Calculated properties

With PBEsol, we obtain for monoclinic Pb2HgSnTe3Se [Pm] (remark: doubtful: the cell and its end members may not have kept one structure) an E$_{mix}$ (ref. Pb$_2$HgSnTe$_4$ and Pb$_2$HgSnSe$_4$, both P2/m) of 2.070 meV per atom.